DFT results

r2SCAN meta-GGA run on GaNi6La12 (space group Im-3, no. 204) finished: calculated band-gap energy = 0.0 eV